Calculated properties

formula; space group; method; 1D u_rms(K) at 298 K [Å]; 1D u_rms(Pt) at 298 K [Å]; 1D u_rms(Se) at 298 K [Å]
KPt2Se3; R-3m, No. 166; r2SCAN+rVV10; 0.163; 0.105; 0.114